Computed values

At the rVV10 level, HgPbS2 (P-4m2, tetragonal) shows a hole mass (harmonic mean over directions) of 0.988 m_e.

According to DFT-PBEsol, B2NP (R3m) (+0.75% biaxial strain in the (0001) plane) has an energy relative to the unstrained cell of 1.518 meV/atom and a mean in-plane stress, positive in tension of 3.786 GPa.

At the DFT-PBEsol level, CuHg2GaTe4 (I-42m, tetragonal) shows a lowest optical phonon at the zone centre (negative if imaginary) of 32.52 cm⁻¹, a mean lattice thermal conductivity at 300 K of 2.176 W/(m K), a lattice thermal conductivity across the c axis at 300 K of 2.435 W/(m K), a lattice thermal conductivity along the c axis at 300 K of 1.659 W/(m K) and a mean lattice thermal conductivity at 300 K with a single isotope of each element of 2.189 W/(m K).

At the rVV10 level, V2S5 (P21/m) (+0.5% biaxial strain in the (001) plane) shows a lowest optical phonon at the zone centre (negative if imaginary) of 60.63 cm⁻¹.